compound; space group; case; experiment; method; remark; work function [eV]
In6Ga2Bi; C2/m; (110) surface, 8.5 Å film; -; vdW-DF3-opt1; -; 3.9
inverse Heusler Mn2CoGe(110) surface; F-43m; 4.0 Å thick layer; -; r²SCAN; -; 4.2
Ni5Al(10-10) surface; P-62m; 14.9 Å thick layer; -; HISS; doubtful; 4.3
MgCo2B2; I4/mmm; (100) surface, 6.9 Å film; -; GGA-PBEsol; -; 4.5
Hf2CBi(11-20) surface; P6_3/mmc; 6.8 Å thick layer; -; r²SCAN; -; 4.0
LaTi2Ga4; I4/mmm; (101) surface, 12.7 Å film; -; mBEEF; -; 4.4
Ti4MoNi; P4/mmm; (110) surface, 6.6 Å film; -; r²SCAN; -; 4.4
Fe2Ni(100) surface; Pnma; 10.0 Å thick layer; -; GGA-PBEsol; -; 4.3
Co4Zn(100) surface; I4/m; 8.3 Å thick layer; -; HISS; doubtful: the cells may be in different spin or electronic states, so their differences needn't come from the stated change; 4.0
Hf4ZnInC2; P-6m2; (11-20) surface, 8.2 Å film; -; HSE03; -; 3.2
ScAuAg; P4/mmm; (110) surface, 5.0 Å film; -; r²SCAN+SOC; -; 3.9
PtGaAl4; I41/amd; (110) surface, 4.2 Å film; -; GGA-PBEsol; -; 4.5
CaIn3Bi2(001) surface; C2/c; 17.9 Å thick layer; -; GGA-PBEsol; doubtful: the cells may differ in a second way, such as a distortion that only some of them made, so their differences needn't come from the stated change; 4.0
Ca3Mg4La; P4/mmm; (110) surface, 13.8 Å film; -; r²SCAN+SOC; -; 3.1
TiPtPdAu(100) surface; I-4m2; 5.9 Å thick layer; -; r²SCAN; -; 4.7
YWO4(010) surface; Cmmm; 10.3 Å thick layer; -; LDA; -; 4.3
Ba3Au4Cu2; C2/m; (110) surface, 8.5 Å film; -; LDA; -; 2.5
MgPtIn; -; (110) film, about 11 Å thick, with Pb for the outermost In; -; GGA-PBEsol; -; 4.1
YCo4Sn2Ge4(100) surface; I-42m; 9.8 Å thick layer; -; rev-vdW-DF2; -; 4.7
Ir(0001) surface; P6_3/mmc; 4.4 Å thick layer; Ir (Fm-3m): work function = 5.27 eV (thermionic); r²SCAN+SOC; -; 5.5
AlB2-type BaGa2(11-20) surface; -; 17.5 Å thick layer; -; TM; -; 3.0
Hf5N4; I4/m; (100) surface, 3.5 Å film; -; BEEF-vdW; -; 3.1
TiNb2Mo6; P-1; (010) surface, 13.3 Å film; -; HSE; -; 4.5
ZrRhAu(110) surface; I4mm; 12.1 Å thick layer; -; HSE; -; 4.2
Pd4Te; P-421c; (101) surface, 7.9 Å film; -; r²SCAN+SOC; -; 4.4
Mn2Zn5; -; thin film exposing the (001) face, ~10 Å thick ({11-23} of the parent hexagonal lattice), outermost Mn replaced by Fe; -; LDA; -; 3.6
Mg4In4Sn(001) surface; I4/mmm; 4.4 Å thick layer; -; HSEsol; doubtful; 3.8
AgGa2AsSe2; I-4m2; (100) surface, 10.0 Å film; -; vdW-DF3-opt2; -; 4.7
rutile-type IrO2(100) surface; -; 11.2 Å thick layer; -; GGA-PBEsol; doubtful: the cells may differ in a second way, such as a distortion that only some of them made, so their differences needn't come from the stated change; 6.1
SrCd2Ge2(100) surface; I4/mmm; 6.7 Å thick layer; -; GGA-PBEsol; -; 4.0
Au6AgSn8(0001) surface; R-3; 12.5 Å thick layer; -; r²SCAN+SOC; -; 4.3
LaZrNi2Ge2(11-20) surface; P-3m1; 6.3 Å thick layer; -; GGA-PBEsol; -; 3.9